Calculated properties

a rearranged form of hydroxylated tetragonal SrTiO3(001), SrO-ended, with OH that bridge two Sr and lattice OH, after replacing 1.7 OH per nm² by Br, 1.21 nm² cell by r2SCAN+rVV10 (remark: from a provisional projection) → avg. ICOHP (Sr–O back bonds, intact), before modification, surface Sr binding 1 added Br -0.72 eV, average Sr-O back-bond ICOHP after surface modification (unbroken bonds, surface Sr with 1 added Br) -0.73 eV